Calculated properties

clean Cu(111) compared with amorphous SiO₂ with an OH density of 4.1 nm⁻², initial uptake of MoCl5 after the inhibitor bis(dimethylamino)dimethylsilane (100 Pa; a full layer wherever it stays), precursor at 10 Pa by transition-state theory on rev-vdW-DF2//r²SCAN+rVV10 (no better than guessing on published processes) (remark: this method missed its lab check on sticking probabilities; first steps on ideal surfaces, not a film's selectivity; one patch of a glass that a learned potential made; the slab has a lower form; this approach missed its lab check on selectivity) → log10 of the ratio of the uptake rate on Cu(111) to that on SiO₂ at 250 °C 9.2